Simulation summary

HSE gives alpha-calcium pentafluoroaluminate [C2/c] a calculated energy band gap of 9.65 eV.
HSE predicts that rhombohedral Bi8Se3 [R-3m] has a calculated energy band gap of 0.00 eV.
evGW0 gives tetragonal MgGa2SiN4 [I-42m] a calculated energy band gap of 4.82 eV.
r²SCAN predicts that cubic Ti7SiN8 [Fm-3m] has a calculated energy band gap of 0.00 eV.
HSE predicts that tetragonal TbAgSe2 [I41md] (remark: 4f levels left out) has a calculated energy band gap of 1.45 eV.
HSE gives monoclinic Ca2NdNbO6 [P21/c] (remark: 4f levels left out) a calculated energy band gap of 4.79 eV.
HSE gives orthorhombic Cu8Hg3Ge4RuTe8S8 [Imm2] a calculated energy band gap of 0.13 eV.
HSE predicts that In7SbSe20 [Cm] has a calculated energy band gap of 1.34 eV.
G0W0 with spin-orbit coupling gives tetragonal Sr8Bi5I [I-4] a calculated energy band gap of 0.99 eV.
HSE gives triclinic Ca7ZnGe16O40 [P1] a calculated energy band gap of 4.48 eV.
HSE gives Gd2HfS5 [Pnma] a calculated energy band gap of 1.96 eV.
r²SCAN gives spinel MnV2O4 a calculated energy band gap of 0.26 eV.